First-principles data

According to PBEsol, a B(Si) center (site 2 of 3) in TaSi3C4 (P3m1) (1 out of 12) has an electronic density of states near the Fermi level (within about 0.4 eV) of 0.186 states/eV per atom. According to MACE-MPA-0 (machine-learned potential), BaPdZn2 (R3m) has a modulus of rigidity (Hill average) of 16.08 GPa, a polycrystalline Young's modulus (Hill) of 42.52 GPa, an elastic stiffness c11 of 84.75 GPa, an elastic stiffness c12 of 45.52 GPa, an elastic stiffness c13 of 13.81 GPa and an elastic stiffness c33 of 59.32 GPa. According to EAM (force field), Ta2Mo9 (P-1) has a cell volume per atom of 16 Å3/atom. At the r2SCAN level, Pd3PtSe8 (R-3) shows a polycrystalline shear wave velocity of 1.362 km/s and a Debye temperature derived from elastic moduli of 169.3 K.